{"compound": "Si at the Σ3 symmetric tilt boundary with (112) boundary plane and [11̄0] tilt axis in fcc Ir", "system": "replacing iridium 1.4 Å from the grain-boundary plane, one solute atom for every 0.72 nm²", "method": "r²SCAN", "remark": "this method missed its lab check", "segregation energy from a substitutional site in bulk Ir (negative if bound) [eV]": -0.50}